1. AlBN₂ (R3m): DD-RSH-CAM theoretical smallest direct gap 6.109 eV
2. Cs₂SeI₄ (I4/mmm), -3% biaxial strain parallel to (001): DD-RSH-CAM theoretical smallest direct gap 3.489 eV